DFT results

| compound | space group | case | theory | result |
|---|---|---|---|---|
| ordered Ga₀.₁₂₅Al₀.₈₇₅N | Cm | Nb_Al, ordered alloy, Wyckoff position 4b, coordinated by 4 N at an average distance of 1.89 Å | DFT-r2SCAN | QTAIM charge of the Nb atom with the defect in the +2 charge state 2.42 e; QTAIM charge of the Nb atom with the defect in the +1 charge state 2.10 e; QTAIM charge of the Nb atom with the defect in the 0 charge state 1.73 e; QTAIM charge of the Nb atom with the defect in the -1 charge state 1.39 e |
| Si₂CN₄ (silicon carbodiimide nitride) | Aea2 | Nb_C | DFT-r2SCAN | QTAIM charge of the Nb atom with the defect in the +2 charge state 2.36 e; QTAIM charge of the Nb atom with the defect in the +1 charge state 2.28 e; QTAIM charge of the Nb atom with the defect in the 0 charge state 2.25 e; QTAIM charge of the Nb atom with the defect in the -1 charge state 2.26 e; QTAIM charge of the Nb atom with the defect in the -2 charge state 2.26 e; QTAIM charge of the Nb atom with the defect in the -3 charge state 2.22 e |